Computed values

Calculations on the (110) surface of YScN2 (space group P4/mmm) (7.1 Å film) with HSE03 yield an electron affinity of 2.65 eV. With PBE, we obtain for a (111)-oriented face-centered cubic ruthenium surface (film thickness 13.2 Å) a density of states within about 0.2 eV of the Fermi energy of 1.336 states/eV per atom. With SevenNet-l3i5 (machine-learned potential), we obtain for NaLi3Nb4O12 (space group R3) a cell volume per atom of 12.1 A^3/atom. With PBEsol, we obtain for α-Zr (space group P63/mmc) a density of states within about 0.2 eV of the Fermi energy of 1.012 states/eV per atom.